Within LAK on r2SCAN geometries, a Ga atom (bonded to 4 O; 2.55 Å from the defect) at interstitial H (charge -1; as H on metal; nearest metals Ga at 1.6 Å, Ga at 1.8 Å, Ga at 2.6 Å, Zn at 2.7 Å and Zn at 3.4 Å) in amorphous InGaZnO4 of low density (5.24 g/cm³) (remark: such values missed their lab check; a learned potential made the glass; usually not the lowest form at this charge; the sign means little, as η is near 1) is found to have a ⁷¹Ga QCC (C_Q) of 6.2 MHz.
A Ga atom (bonded to 5 O; 3.71 Å from the defect) at interstitial H (charge -1; as H on metal; nearest metals Ga at 1.7 Å, Ga at 1.8 Å, In at 2.7 Å, Zn at 3.0 Å and Ga at 3.3 Å) in amorphous indium gallium zinc oxide with an atomic ratio of In:Ga:Zn = 2:1:2 was studied in DFT-r2SCAN (remark: such values missed their lab check; a learned potential made the glass; usually not the lowest form at this charge), where its ⁷¹Ga QCC (C_Q) equals -16.9 MHz and its asymmetry parameter η of the electric field gradient tensor equals 0.48.
A Ga atom (bonded to 4 O at 1.78 to 1.89 Å) in amorphous Ga2O3 (defect-free, quenched sample 1) was studied in LAK on r2SCAN geometries (remark: such values missed their lab check; a learned potential made the glass), where its ⁷¹Ga QCC (C_Q) equals -23.9 MHz.
Within HSE06 on r2SCAN geometries, a Ga atom (bonded to 6 O; 3.84 Å from the defect) at an O vacancy (charge 0; the missing O was bonded to 3 Ga; nearest metals Ga at 1.6 Å, Ga at 1.6 Å, Ga at 2.3 Å, Ga at 3.3 Å and Ga at 3.7 Å) in amorphous Ga-Zn oxide (Ga:Zn = 5:1) (remark: such values missed their lab check; a learned potential made the glass) is found to have a ⁷¹Ga QCC (C_Q) of 10.6 MHz.
A Ga atom (bonded to 4 O; to 5 O without the defect; 3.23 Å from the defect) at interstitial H (charge +1; as a hydroxyl; nearest metals Zn at 2.4 Å, Zn at 2.5 Å, Zn at 2.6 Å, Zn at 2.8 Å and Zn at 2.9 Å) in amorphous indium gallium zinc oxide with an atomic ratio of In:Ga:Zn = 1:3:6 was studied in LAK on r2SCAN geometries (remark: such values missed their lab check; a learned potential made the glass; includes a lasting rearrangement of the glass), where its ⁷¹Ga QCC (C_Q) equals 23.5 MHz.
Within HSE06 on r2SCAN geometries, a Ga atom (bonded to 4 O; 3.11 Å from the defect) at an O vacancy holding one H (charge +1; as H on metal; the missing O was bonded to 4 In; nearest metals In at 2.0 Å, In at 2.3 Å, In at 2.6 Å, In at 2.7 Å and Ga at 3.4 Å) in amorphous In-Ga-Zn oxide (In:Ga:Zn = 10:1:1) (remark: such values missed their lab check; a learned potential made the glass; the sign means little, as η is near 1) is found to have a ⁷¹Ga QCC (C_Q) of -10.5 MHz.
Within DFT-r2SCAN, a Ga atom (bonded to 4 O; to 5 O without the defect; 2.30 Å from the defect) at an O vacancy holding one H (charge +1; as H on metal; the missing O was bonded to 3 Ga; nearest metals Ga at 1.9 Å, Ga at 2.1 Å, Ga at 2.3 Å, In at 3.0 Å and Ga at 3.4 Å) in amorphous In-Ga oxide (In:Ga = 1:5) (remark: such values missed their lab check; a learned potential made the glass) is found to have a ⁷¹Ga QCC (C_Q) of 22.9 MHz and an asymmetry parameter η of the electric field gradient tensor of 0.27.
Within r2SCAN with semicore states, a Ga atom (bonded to 5 O at 1.84 to 2.11 Å) in amorphous indium gallium zinc oxide with an atomic ratio of In:Ga:Zn = 3:2:1 (quenched structure 1, no defects) (remark: such values missed their lab check; a learned potential made the glass) is found to have a ⁷¹Ga QCC (C_Q) of 22.4 MHz.